Calculated properties

Ge(100)-(2×1) surface with every surface dimer terminated by one I per atom, etch step (*Ge)2(*GeI)GeI + HF(g) → (*Ge)2GeIF + *GeHI (HF breaking the Ge-Ge dimer bond), 1.28 nm² surface cell by HSE06-D3(BJ)//r2SCAN+rVV10 with a ωB97M-V cluster correction (remark: r2SCAN+rVV10 missed its lab check on barriers; a lower path may exist) => activation barrier (from the adsorbed state) 2.39 eV, transition-state energy (relative to the separated reactants) 2.19 eV, reverse barrier 1.38 eV